crystal; space group; method; lowest optical phonon at the zone centre (negative if imaginary) [cm⁻¹]
Ga2AlAsSb2; Imm2; PET-OMat-S (machine-learned potential); 56.84